Calculated properties

When TiSiO4 (space group F-43m) is calculated with DFT (PBEsol), the enthalpy of formation is -2.9 eV per atom.
When CdIn₄As₄S (space group R3m, rhombohedral) (+1% (101̄0) biaxial strain) is calculated with r2SCAN meta-GGA, the elastic strain energy is 1.725 meV per atom and the average of the two in-plane principal stresses (tension taken as positive) is 1.018 GPa.